Simulation summary

When CaBe2Ge2-type LaIr$_{2}$Si$_{2}$ is calculated with r2SCAN, the elastic constant (C11) is 258 GPa, the elastic constant (C12) is 148 GPa, the elastic constant (C13) is 127 GPa, the elastic constant (C33) is 266 GPa, the elastic constant (C44) is 84.0 GPa and the elastic constant (C66) is 60.4 GPa.